Computed values

With DD-PBE0 on HSE06 geometries, we obtain for a complex of Ge at a substitutional site and Zn at a substitutional site in c-silicon (charge +1, spin 3/2, about C3v symmetry, nucleus: Si with 4 Si at 2.36 Å, 6.01 Å from the atom with the most spin, mean of 3 alike) (remark: the ground state is unsure; probably depends on the cell's size; sensitive to the k-mesh) a N↑ − N↓ in the atom's Voronoi cell of 0.033 electrons.